Ag, (001) film, about 12 Å thick | LDA | N(E) within ~0.2 eV of E_F 0.253 states/eV per atom
CaZrO3 [Imma] | LDA (remark: doubtful: it includes the strain energy of another functional's geometry) | formation energy -3.6 eV atom⁻¹ [measured: CaZrO3 (Pnma): formation enthalpy = -1765.2 kJ/mol (298 K)]
TaWSe4 [P-6m2], neutral W-site vacancy (V_W), 24-atom host supercell, chemical potentials taken from the elemental phases | PET-OMAD-S (machine-learned potential) (remark: doubtful: it includes the strain energy of another functional's geometry) | E_form 4.5 eV
Li2AgSn [Fm-3m], (110) face, 6.7 Å slab | revPBE (remark: doubtful) | N(E) within ~0.2 eV of E_F 0.405 states/eV per atom
Mg6AlSn [P-6m2] | revPBE+D3(BJ) | cell volume per atom 20 A^3/atom
MnP-type PtSi, (100) face, 14.0 Å slab | PBEsol | specific surface energy 1.7 J/m2
ordered PtGe0.5Si0.5 [Pmn2_1] | PET-OMAD-S (machine-learned potential) (remark: without LO-TO splitting) | highest phonon wavenumber at q = 0 (without LO–TO splitting) 393 cm⁻¹
ordered Zr0.5Ti0.5Si2 [F222], (110) face, 4.2 Å slab | r2SCAN (remark: doubtful: it includes the strain energy of another functional's geometry) | specific surface energy 1.8 J/m2